Simulation summary

Within PBEsol+SOC, tetragonal SrCrGe (#129) (remark: not the ground state) is found to have a calculated bandgap of 0.0 eV.
Within DFT (PBEsol), NbNi3 (Pmmn) (-0.8% biaxial strain in the (010) plane) is found to have a calculated bandgap of 0.0 eV.